Computed values

A vacancy on the O sublattice in monoclinic zinc tungstate (site 4g at 0.28 0.39 0.06) was studied in r²SCAN with HSE06 band edges (remark: further charges may be stable), where its number of unpaired electrons in the +2 charge state equals 0.00, its number of unpaired electrons in the +1 charge state equals 1, its number of unpaired electrons in the 0 charge state equals 0.00, its number of unpaired electrons in the -1 charge state equals 1 and its number of unpaired electrons in the -2 charge state equals 0.00.
The (010) surface of ZrRhZn [Cmcm] (ending in Rh over Zr) was studied in r²SCAN, where its E_vac − E_F equals 3.8 eV.
Within r²SCAN, the W-Ga pair (W_Hf–Ga_Hf) in ordered Hf0.5Zr0.5O2 [Pc, #7] (an ordered alloy) (remark: some electrons of Ga_Hf–W_Hf(-4) may be the host's own; some electrons of W_Hf(-3) may be the host's own; a level of Ga_Hf–W_Hf may be missing) is found to have a pair binding energy (energy cost of separating the pair) for (Ga_Hf-W_Hf)^{-4} formed from Ga_Hf^{-1} + W_Hf^{-3} of -0.21 eV.
Within r²SCAN, the (101) SrPdPt surface [Imma, #74] (outermost layer Pt, subsurface Sr and, on the other side, outermost layer Sr, subsurface Pd2Pt) is found to have a mean specific surface energy of 1.20 J/m² and a mean direction-averaged surface stress (tensile positive) of 2.5 N/m.
Within r²SCAN+rVV10, a neutral vacancy on the Sb sublattice in Sc4Sb3Te [Cmmm, #65] (site 4e at 0.25 0.25 0, Sb-rich) is found to have an E_f (unrelaxed) of 3.68 eV and a Δμ_tot of 0.0 Bohr magnetons.
Within HSE06, a chemically disordered alloy of HgZnSe (Hg content 11.4%) [F-43m, #216] is found to have a calculated bandgap energy of 2.0 eV.
Within r²SCAN, the (001) surface of Sr2Pd3CuSn4 [P-4m2] (ending in Pd over 2 Sn) is found to have an E_vac − E_F of 4.4 eV.
the (100) Ho3FeB7 surface [Cmcm, #63] (outermost layer Ho3FeB7, subsurface Ho3FeB7) was studied in r²SCAN, where its outward relaxation of surface Ho atoms relative to the slab center equals 0.18 angstrom and its outward relaxation of surface Fe atoms relative to the slab center equals -0.07 angstrom.
Within r²SCAN+U, the (0001) NiSnTeO6 surface [P-31c, #163] (outermost layer a half layer of Sn, subsurface 3 O, from the bulk band edges) is found to have a CBM depth below vacuum of 5.8 eV.
the (311) α-manganese selenide surface [Fm-3m, #225] (outermost layer a half layer of Se, subsurface Mn, from the bulk band edges) was studied in r²SCAN, where its E_vac − E_VBM equals 5.2 eV.
Within r²SCAN with HSE06 band edges, a Cr substitutional on Ga in ordered AgIn0.5Ga0.5S2 [I-4, #82] (in the growth that favours it most) (remark: further charges may be stable) is found to have a defect formation energy of the +1 charge state for E_F at the valence band edge of 0.37 eV, a defect formation energy of the 0 charge state for E_F at the valence band edge of 1.18 eV, a defect formation energy of the -1 charge state for E_F at the valence band edge of 2.90 eV and a defect formation energy of the -2 charge state for E_F at the valence band edge of 5.64 eV.
Within r²SCAN+U, the (010) surface of FeSn(PO4)2 [P21/m] (ending in 2 O over FeSnP2O4) is found to have a height of occupied surface states above the valence-band maximum (VBM) of 0.10 eV and a tensile surface stress τ averaged over in-plane directions of -0.3 N/m.
The (010) surface of SrAgAsO4 [Cmcm] (ending in half a plane of O over Ag) was studied in r²SCAN, where its specific surface energy equals 0.6 J/m².
Within HSE06, the (010) surface of TlCrO3 [Pnma] (ending in TlO over O, from the bulk band edges) is found to have an E_vac − E_VBM of 5.3 eV.
The As self-interstitial in zinc-blende gallium arsenide [F-43m, #216] (in the growth that favours it most) was studied in r²SCAN with HSE06 band edges, where its formation energy (E_F = E_g/2) equals 3.82 eV.
orthorhombic perovskite bismuth indate [Pna2_1, #33] was studied in r²SCAN, where its In–O nearest-neighbor distance equals 2.14 angstrom and its Bi–O nearest-neighbor distance equals 2.19 angstrom.